Simulation summary

| Formula | Case | Method | Remark | ΔG°(25 °C) [kJ/mol] |
|---|---|---|---|---|
| the aqueous conversion of [YF5(H2O)]²⁻ (octahedral, singlet) to [YF5(H2O)2]²⁻ (pentagonal bipyramidal, singlet) | balanced by liquid water | ωB97M-V/SMD//B3LYP-D4 with 12 explicit outer waters and a learned potential's vibrations | not checked against measurements; unsure by about 10 kJ/mol | 32.0 |